Simulation summary

Calculations on trigonal MgBaAsH [P3m1] with DFT-r2SCAN yield a bulk modulus of 41 GPa.

With DFT-r2SCAN, we obtain for orthorhombic CdNa2GeF8 [Cmmm] a hole mass (along a) of 1.1 m_e and a hole mass (along c) of 2.4 m_e.

With DFT-r2SCAN, we obtain for monoclinic Pd2La2Si [C2/c] an energy of formation of -0.9 eV/atom.

With DFT-r2SCAN, we obtain for cubic GaCuRhSc [F-43m] a permittivity at 633 nm (ε1) of -2.5 and a permittivity at 633 nm (ε2) of 12.

With DFT-r2SCAN, we obtain for tetragonal ZnRuSc2 [P4/mmm] a shear modulus of 51.6 GPa, a Young's modulus of 133 GPa, a Poisson ratio of 0.29, a density of 6.09 g/cm³, a hydrostatic bulk modulus of 104 GPa and a universal anisotropy index of 0.17.

Calculations on orthorhombic Ni2GeP [Pbcm] with DFT-r2SCAN yield an electrons per atom (filled shells, Ni 3d) of 8.8, a band centre from the Fermi level (filled shells, Ni 3d) of -2.67 eV, an electrons per atom (filled shells, Ge 4s) of 1.6, a band centre from the Fermi level (filled shells, Ge 4s) of -8.99 eV, an electrons per atom (filled shells, Ge 4p) of 2.8 and a band centre from the Fermi level (filled shells, Ge 4p) of -3.96 eV.

Calculations on pseudobrookite TiSc2O5 with DFT-r2SCAN yield a shear modulus of 69.6 GPa, a Young's modulus of 185 GPa, a Poisson ratio of 0.33, a density of 3.62 g/cm³, a hydrostatic bulk modulus of 176 GPa and a universal anisotropy index of 1.0.

Calculations on orthorhombic Zn2AgBa2 [Amm2] with DFT-r2SCAN yield a nearest neighbours (Ag–Zn) of 2.64 Å, a nearest neighbours (Ba–Ag) of 3.41 Å and a nearest neighbours (Ba–Zn) of 3.42 Å.

With r2SCAN+rVV10, we obtain for tetragonal InCaSr2O [P4/mmm] a states at the Fermi level of 0.41 per eV per atom.

With r2SCAN+U, we obtain for triclinic Li3Cr2P2O8F2 [P-1] an electrons per atom (filled shells, F 2p) of 5.7 and a band centre from the valence band top (filled shells, F 2p) of -6.93 eV.

With DFT-r2SCAN, we obtain for LaScAl4 [R-3m] a shear modulus of 53.1 GPa, a Young's modulus of 130 GPa, a Poisson ratio of 0.22, a density of 3.96 g/cm³, a hydrostatic bulk modulus of 78.0 GPa and a universal anisotropy index of 0.27.

Calculations on triclinic C20H14ClNO2 [P-1] with r2SCAN+rVV10 yield a nearest neighbours (H–O) of 1.01 Å, a nearest neighbours (C–H) of 1.08 Å, a nearest neighbours (C–O) of 1.22 Å, a nearest neighbours (C–N) of 1.30 Å, a nearest neighbours (C–C) of 1.38 Å and a nearest neighbours (C–Cl) of 1.73 Å.

With DFT-r2SCAN, we obtain for rhombohedral Pt2IrNi [R3m] a log moment slope with log volume of 3.01 and a hydrostatic bulk modulus of 262 GPa.

With DFT-r2SCAN, we obtain for tetragonal GaAgMg [I4mm] an interband ε2 (0.5 eV) of 26, an interband ε2 (0.75 eV) of 41, an interband ε2 (1 eV) of 48, an interband ε2 (1.25 eV) of 35, an interband ε2 (1.5 eV) of 23 and an interband ε2 (2 eV) of 22.

Calculations on SrAu2Zn2 [I4/mmm] with DFT-r2SCAN yield a volume of 21 Å³/atom.

Calculations on monoclinic RhPt2S6 [C2/m] with r2SCAN+rVV10 yield a volume of 19 Å³/atom.